At the vdW-DF3-opt2 level, InAl3N2As2 (P3m1, #156) shows an average DOS within approximately ±0.2 eV of the Fermi level of 0.081 states/eV per atom.
At the PET-OMat-S (machine-learned potential) level, carbon substituting for boron (C(B)) (site 4 of 4) in B3Si (Imma, #74) (sublattice concentration 1/24) shows a substitution energy of 1.02 eV.
According to PET-OMAD-S+D3(BJ) (machine-learned potential), antimony substituting for tin (Sb(Sn)) (site 1 of 2) in Mg3Sn2ZnO6 (Pm, #6) (sublattice concentration 1/4) (remark: doubtful: the cell isn't fully relaxed) has a substitution energy of 1.49 eV.
At the PBEsol+SOC level, a (10-10) slab of ZrNiAl-type GdPdAl (6.2 Å slab) shows a workfunction of 2.89 eV.
According to PBEsol+SOC, vanadium substituting for selenium (site 1 of 2) in ε-InSe (sublattice concentration 1/16) (remark: doubtful: the moment doesn't fit the electron count, so bands are partly filled on this k-mesh) has a total spin magnetic moment of the cell of 3.981 μB, a largest on-site spin moment of 2.803 μB and a largest single-atom μ_orb (magnitude) of 0.066 μB.
According to PBEsol+DMFT, H4MnO2Br2 (C2/m) (remark: not the ground state) has a largest paramagnetic-state d-shell local moment at long times of 4.852 μB and a max. instantaneous d moment of 4.867 μB.
At the r²SCAN level, NbVW2 (F-43m, #216) shows an average DOS within approximately ±0.4 eV of the Fermi level of 0.835 states/eV per atom.
At the r²SCAN level, SrCuFe2F8 (Cmmm, #65) shows a magnetic moment of 0.75 Bohr magnetons per atom.